DFT results

| crystal | space group | system | functional | remark | total (electronic + ionic) dielectric constant | experiment |
|---|---|---|---|---|---|---|
| La1 Lu3 O6 | R3 | using the LaY$_3$O$_6$ cell parameters | PBEsol | - | 21.0 | - |
| Li3 P1 Se4 | Pmn2$_1$ | under 3 GPa | PBEsol | - | 7.5 | - |
| Cu2 O2 Sr1 | I4$_1$/amd | [110] axis strained by +1.6%, remaining dimensions unchanged | r2SCAN | - | 14.2 | - |
| Cs3 K1 Li2 P2 | Pm | +3.38% shear deformation between [001] and [010] | PBEsol | doubtful | 15.6 | - |
| Al1 Ga1 N5 Sc3 | R3m | [0001] axis strained by +3%, remaining dimensions unchanged | PBEsol | - | 12.6 | - |
| O3 Pb1 Si1 | Pm$\bar{3}$m | under biaxial strain of -4.5% in the (001) plane, other dimensions fixed | PBEsol | - | 42.4 | - |
| As3 Ba1 Mg2 P1 Sr3 | Cm | - | r2SCAN | - | 14.5 | - |
| Ba1 Be1 H1 P1 | P3m1 | - | PBEsol | - | 14.8 | - |
| hexagonal Ga$_2$S$_3$ | - | ε$_{biax}$ = +2% in the (0001) plane | r2SCAN | - | 9.3 | unstrained Ga2S3 (γ, F-43m): static permittivity 7.5 (298 K, infrared reflectivity) |
| Ba1 Mg2 S2 Se1 | Immm | uniaxial [001] strain of +3% | PBEsol | - | 15.3 | - |
| Ag1 I1 O3 | R3m | - | r2SCAN | - | 10.3 | - |
| F6 Li1 Rb1 Zr1 | P312 | using the CsLiZrF$_6$ cell parameters | r2SCAN | - | 7.0 | - |
| Br4 K3 Na1 | Cmmm | - | PBEsol | - | 6.3 | - |
| Ge1 Hf1 O4 | I$\bar{4}$m2 | - | PBEsol | - | 12.2 | - |
| Be1 Te2 Zn1 | P$\bar{4}$m2 | uniaxial [110] strain of -0.8% | PBEsol | - | 10.0 | - |
| Li1 Mg1 Rb1 Se2 | I$\bar{4}$m2 | - | r²SCAN+D3(BJ)-ATM | - | 8.2 | - |
| Cs2Li2SeTe | P4mm | - | r2SCAN | - | 9.0 | - |
| Rb2LiTlCl6 | Fm-3m | - | PBEsol | - | 17.0 | - |
| Mg1 S1 Se1 Zn1 | P1 | - | r2SCAN | - | 9.0 | - |
| As2 Cs3 Cu2 Rb1 | Pm | - | PBEsol | doubtful | 13.5 | - |
| SrAgO2 | C2/m | +2.4% uniaxial strain along [001], other dimensions held | r2SCAN | doubtful | 17.3 | - |
| Cd1 Mg1 S2 Te2 Zn2 | P2 | - | r²SCAN+D3(BJ) | - | 9.3 | - |
| O6 Se1 Sn1 Sr1 | P312 | - | r²SCAN+D3(BJ) | - | 9.5 | - |
| anti-Ruddlesden–Popper Ca$_4$Bi$_2$O | - | - | r2SCAN | - | 33.2 | - |
| Cd4 Mg1 Se5 | I$\bar{4}$m2 | - | r2SCAN | - | 9.2 | - |
| As1 P3 Si2 Zn2 | C2 | - | r2SCAN | - | 11.6 | - |
| InGaY2N4 | R3m | +3.6% uniaxial strain along [11-20], other dimensions held | PBEsol | doubtful | 15.3 | - |
| C1 Mg1 N2 | R$\bar{3}$m | - | PBEsol | - | 8.3 | - |
| K2 Se4 Ta1 Tl1 | I$\bar{4}$2m | ε$_{biax}$ = -2.4% in the (001) plane | PBEsol | - | 13.1 | - |
| La1 Lu1 O6 Y2 | Pm | uniaxial [100] strain of +0.5% | PBEsol | - | 20.9 | - |
| Sr4PbTe5 | I4/m | - | PBEsol | - | 24.7 | - |
| RbLiTeBr6 | P312 | on the lattice of RbLiTeCl6 | r2SCAN | - | 8.3 | - |